Calculated properties

[r2SCAN + transition-state theory with r2SCAN vibrations] Al2Cu [I4/mcm], no deviation from stoichiometry (remark: this method missed its lab check on diffusion in compounds; a lower path may exist): Ea(Cu, ⊥ c, 300 °C) for net transport, non-tracer = 2.23 eV, log10 of the mass-transport (not tracer) diffusion coefficient of Cu in cm²/s at 100 °C in the basal plane = -30.2, log10 of the mass-transport (not tracer) diffusion coefficient of Cu in cm²/s at 300 °C in the basal plane = -19.7, log10 of the mass-transport (not tracer) diffusion coefficient of Cu in cm²/s at 400 °C in the basal plane = -16.7, basal-plane Arrhenius prefactor of the net-transport diffusivity of Cu, not tracer = 0.9 cm²/s, ΔV* for Cu diffusion ⊥ c (net transport, not tracer) = 0.72 atomic volumes